Computed values

tetragonal NbSiAs [P4/nmm, No. 129], Al_As defect, 1 in 8
functional: PET-MAD-S 1.6 (machine-learned potential)
energy of substitution: 0.75 eV

tetragonal Zr2GeSiO8 [I-4, No. 82], Y_Zr defect (site 1 of 2), 1 in 4
functional: DFT-PBE
energy of substitution: 1.91 eV

orthorhombic SiPBr [Ima2, No. 46], S_Br defect, 1 in 10
functional: PBE+D4
remark: doubtful: it includes the strain energy of another functional's geometry
energy of substitution: 0.35 eV

hexagonal NbSnS2 [P63/mmc, No. 194], Se_S defect, 1 in 16
functional: DFT-PBE
remark: doubtful: it includes the strain energy of another functional's geometry
energy of substitution: 0.51 eV